Calculated properties

crystal	space group	system	functional	remark	binding energy of the solute–vacancy pair (positive values mean binding) [eV]
zirconium carbide	Fm-3m	tungsten diffusion by exchange with a vacancy, Zr-site substitutional–vacancy pair, vacancy also on the Zr site	RPBE on r²SCAN geometries	not checked against measurements	0.73
IrAl	Pm-3m	antimony diffusion by exchange with a vacancy, Ir-site substitutional–vacancy pair, vacancy also on the Ir site	RPBE on r²SCAN geometries	not checked against measurements; may not be converged with the cell's size	0.26
zirconium diboride	P6/mmm	rhodium diffusion by exchange with a vacancy, Zr-site substitutional–vacancy pair, vacancy also on the Zr site	r2SCAN	not checked against measurements; may not be converged with the cell's size	0.33
Mo3Al	Pm-3n	manganese diffusion by exchange with a vacancy, Mo-site substitutional–vacancy pair, vacancy also on the Mo site	optB86b-vdW on r²SCAN geometries	not checked against measurements	0.02
rhodium aluminide	Pm-3m	tungsten diffusion by exchange with a vacancy, Al-site substitutional–vacancy pair, vacancy also on the Al site	RPBE on r²SCAN geometries	not checked against measurements	0.23
RuAl	Pm-3m	Ir migration by the vacancy mechanism, on Ru's site, paired with a vacancy of Ru	PBEsol on r²SCAN geometries	not checked against measurements	0.04
MoSi2	I4/mmm	K migration by the vacancy mechanism, on Si's site, paired with a vacancy of Si	optB86b-vdW on r²SCAN geometries	not checked against measurements; may not be converged with the cell's size	1.09
Ti3SiC2	P63/mmc	Mo migration by the vacancy mechanism, on Si's site, paired with a vacancy of Si	optB86b-vdW on r²SCAN geometries	not checked against measurements	0.01
OsAl	Pm-3m	beryllium diffusion by exchange with a vacancy, Os-site substitutional–vacancy pair, vacancy also on the Os site	PBEsol on r²SCAN geometries	not checked against measurements	0.30
Mo3Si	Pm-3n	Pd migration by the vacancy mechanism, on Mo's site, paired with a vacancy of Mo	r2SCAN	not checked against measurements	1.15
ScAl	Pm-3m	palladium diffusion by exchange with a vacancy, Al-site substitutional–vacancy pair, vacancy also on the Al site	optB86b-vdW on r²SCAN geometries	not checked against measurements	0.21
titanium disilicide	Cmcm	germanium diffusion by exchange with a vacancy, on the Si site, paired with a V_Si, axes a < c < b	PBEsol on r²SCAN geometries	not checked against measurements	0.24
Ru2Al3	I4/mmm	zinc diffusion by exchange with a vacancy, Ru-site substitutional–vacancy pair, vacancy also on the Ru site	optB86b-vdW on r²SCAN geometries	not checked against measurements	0.39
tantalum nitride	P-62m	palladium diffusion by exchange with a vacancy, Ta-site substitutional–vacancy pair, vacancy also on the Ta site	RPBE on r²SCAN geometries	not checked against measurements; may not be converged with the cell's size	-0.09
hafnium nitride	Fm-3m	germanium diffusion by exchange with a vacancy, N-site substitutional–vacancy pair, vacancy also on the N site	RPBE on r²SCAN geometries	not checked against measurements	0.19
molybdenum mononitride	Pnma	lanthanum diffusion by exchange with a vacancy, replacing molybdenum, paired with a molybdenum vacancy, with b < c < a	optB86b-vdW on r²SCAN geometries	not checked against measurements; the perfect host can distort, which makes this less sure; a structure wasn't relaxed in its final electronic state	1.50
MoP	P-6m2	In migration by the vacancy mechanism, on P's site, paired with a vacancy of P	optB86b-vdW on r²SCAN geometries	not checked against measurements	0.07
platinum dialuminide	Fm-3m	chromium diffusion by exchange with a vacancy, Al-site substitutional–vacancy pair, vacancy also on the Al site	optB86b-vdW on r²SCAN geometries	not checked against measurements	-0.02
niobium nitride	P-6m2	titanium diffusion by exchange with a vacancy, Nb-site substitutional–vacancy pair, vacancy also on the Nb site	r2SCAN	not checked against measurements	0.19
diniobium nitride	P-31m	chromium diffusion by exchange with a vacancy, Nb-site substitutional–vacancy pair, vacancy also on the Nb site	PBEsol on r²SCAN geometries	not checked against measurements	0.31
Ni2Al3	P-3m1	rhenium diffusion by exchange with a vacancy, Ni-site substitutional–vacancy pair, vacancy also on the Ni site	PBEsol on r²SCAN geometries	not checked against measurements	0.38
Ti2AlN	P63/mmc	antimony diffusion by exchange with a vacancy, Al-site substitutional–vacancy pair, vacancy also on the Al site	r2SCAN	not checked against measurements	0.43
Nb4N3	I4/mmm	Os migration by the vacancy mechanism, on Nb's site, paired with a vacancy of Nb	r2SCAN	not checked against measurements	0.24
ditantalum nitride	P-31m	iron diffusion by exchange with a vacancy, Ta-site substitutional–vacancy pair, vacancy also on the Ta site	optB86b-vdW on r²SCAN geometries	not checked against measurements	0.33
vanadium aluminum carbide	P63/mmc	hafnium diffusion by exchange with a vacancy, Al-site substitutional–vacancy pair, vacancy also on the Al site	r2SCAN	not checked against measurements	0.03
Ti2AlC	P63/mmc	Au migration by the vacancy mechanism, on Al's site, paired with a vacancy of Al	r2SCAN	not checked against measurements	0.23
HfC	Fm-3m	Co migration by the vacancy mechanism, on C's site, paired with a vacancy of C	RPBE on r²SCAN geometries	not checked against measurements	0.11
trinickel silicide	Pm-3m	copper diffusion by exchange with a vacancy, Ni-site substitutional–vacancy pair, vacancy also on the Ni site	optB86b-vdW on r²SCAN geometries	not checked against measurements	0.07
NbAl3	I4/mmm	In migration by the vacancy mechanism, on Al's site, paired with a vacancy of Al	optB86b-vdW on r²SCAN geometries	not checked against measurements	0.14
palladium silicide	P-62m	hafnium diffusion by exchange with a vacancy, Pd-site substitutional–vacancy pair, vacancy also on the Pd site	PBEsol on r²SCAN geometries	not checked against measurements; the whole cell distorts, so it may depend on the cell's size	0.13
titanium monosilicide	Pnma	rhodium diffusion by exchange with a vacancy, replacing titanium, paired with a titanium vacancy, with b < c < a	PBEsol on r²SCAN geometries	not checked against measurements	0.46
TiB2	P6/mmm	Cd migration by the vacancy mechanism, on Ti's site, paired with a vacancy of Ti	optB86b-vdW on r²SCAN geometries	not checked against measurements; may not be converged with the cell's size	0.09